{"formula": "tetragonal Hg4 Mg1 S4 Se1", "sg": "I-4, No. 82", "xc": "QSGW", "least direct gap by QSGW [eV]": 1.50}
{"formula": "monoclinic NaAgAl2(CO3)2(OH)4", "sg": "C2/m, No. 12", "xc": "QSGW", "least direct gap by QSGW [eV]": 8.24}